CsCl-type LaAg (space group Pm-3m) by revPBE+D3 => cell length a 3.748 Å; vs experiment: a = 3.79 Å (CsCl type)
Al2Mg3Si3O12 garnet by B3LYP => cell length a 11.518 Å; vs experiment: a = 11.459 Å (pyrope, synthetic end member)